Task: estimate the PBE+U result for LiV₂F₆ (P4₂nm).
Answer: magnetic moment 0.56 μB/atom

Q: What does r²SCAN give for RbC2O2 (C2/m)?
A: The magnetic moment is 0.00 μB/atom.

Task: estimate the r²SCAN result for Ru₂P (Pnma).
Answer: density 9.82 g/cm³, energy above competing phases 21 meV/atom, cohesive energy 5.77 eV/atom and states at Fermi level 0.67 per eV per atom
Experimentally, it has a density of 9.855 g/cm³ (x-ray).

Q: What does r2SCAN+rVV10 give for TiFe₂BeP (P4/nmm) (remark: the magnetic order is undecided)?
A: The magnetic moment is 0.00 μB/atom.

Q: What does r2SCAN+rVV10 give for ZrSnS₃ (Pnma) (gap: HSE06, wavelength: 589, thickness: 500)?
A: The calculated Kane energy of the transition across the least direct gap is 0.07 eV.

Task: estimate the PBE+U result for 2H-BaMnO3 (P63/mmc).
Answer: formation energy -2.40 eV/atom

Task: estimate the r²SCAN result for Li₂TiO₃ (C2/c) (remark: the crystal is unstable).
Answer: reduction limit against Li 0.43 V and width of the voltage window against Li 3.18 V

Task: estimate the r2SCAN+U+rVV10 result for VTcCl₆ (P-31m).
Answer: formation energy -1.24 eV/atom

Task: estimate the r²SCAN result for SrCoTeO₆ (P312).
Answer: calculated band gap 0.76 eV

Task: estimate the r²SCAN result for CsTl₂TaS₄ (P-42₁c).
Answer: volume 31.6 Å³/atom

Task: estimate the r2SCAN+rVV10 result for Cs₂VS₃ (Cmcm).
Answer: volume 29.9 Å³/atom

Task: estimate the r²SCAN result for Na₂PtPb₄ (P4/mmm).
Answer: formation energy -0.22 eV/atom